Simulation summary

## GaS [R-3m, No. 166], titanium-on-gallium substitution, 7.14% Ti
optB86b-vdW results
net spin moment of the cell: 0.999 μB
largest spin moment on one atom: 0.797 μB

## Sc4Al3N7 [Cm], neutral Al vacancy (site 3 of 3), 42-atom cell
DFT-PBEsol results
remark: doubtful: the moment doesn't fit the electron count, so bands are partly filled on this k-mesh
net spin moment of the cell: 0.882 μB
largest spin moment on one atom: 0.138 μB